DFT-HSE06 run on Fe2TlSnO6 in R3, Si substituting for Sn, 1 in 4 (remark: doubtful: the cells may differ in a second way, such as a distortion that only some of them made, so their differences needn't come from the stated change) finished: cell spin magnetic moment = 2 μ_B
DFT-r2SCAN run on CaSnO3 in R-3, Cd substituting for Sn, 1 in 6 finished: cell spin magnetic moment = 2 μ_B, maximum atom-resolved spin moment = 0.285 μ_B
DFT-PBEsol run on InNaRb2F6 in Fm-3m, neutral F self-interstitial, 30-atom host supercell finished: cell spin magnetic moment = 1 μ_B, maximum atom-resolved spin moment = 0.452 μ_B
HSE06+D3(BJ) run on TiHfBr6 in P-31m, neutral Hf self-interstitial, 24-atom host supercell finished: cell spin magnetic moment = 4 μ_B, maximum atom-resolved spin moment = 1.383 μ_B
vdW-DF-C09 run on WCaSr2N4 in Pmn21, W-site Ta, 1 out of 4 (remark: doubtful: the moment doesn't fit the electron count, so bands are partly filled on this k-mesh) finished: cell spin magnetic moment = 0.661 μ_B, maximum atom-resolved spin moment = 0.205 μ_B
r2SCAN+rVV10 run on HgCu2GeS2Se2 in C2, Se-site Cl, 1 out of 8 finished: cell spin magnetic moment = 0.985 μ_B, maximum atom-resolved spin moment = 0.170 μ_B
DFT-PBEsol run on Mg3Ga2Si3N8 in P-4, neutral Ga vacancy (site 1 of 2), 32-atom cell finished: cell spin magnetic moment = 3 μ_B, maximum atom-resolved spin moment = 0.460 μ_B
rVV10 run on BaP2O4H4 in Ccce, neutral Cu at an interstitial site, 44-atom host supercell finished: cell spin magnetic moment = 1 μ_B, maximum atom-resolved spin moment = 0.107 μ_B
DFT-HSE06 run on Mn4CrSe8 in R-3m, Ge substituting for Mn (site 1 of 2), 1 in 8 finished: cell spin magnetic moment = 31 μ_B, maximum atom-resolved spin moment = 4.474 μ_B
DFT-PBEsol run on BiSc2LaO6 in Pmm2, neutral F at an interstitial site, 30-atom host supercell finished: cell spin magnetic moment = 1 μ_B, maximum atom-resolved spin moment = 0.141 μ_B
DFT-r2SCAN run on Ca3GeN3 in R-3, C substituting for N, 1 in 12 finished: cell spin magnetic moment = 0.926 μ_B, maximum atom-resolved spin moment = 0.220 μ_B
r2SCAN+D4 run on GaAl3As4 in Cm, neutral Al-on-As antisite (site 1 of 8), 32-atom cell (remark: doubtful) finished: cell spin magnetic moment = 0.222 μ_B, maximum atom-resolved spin moment = 0.032 μ_B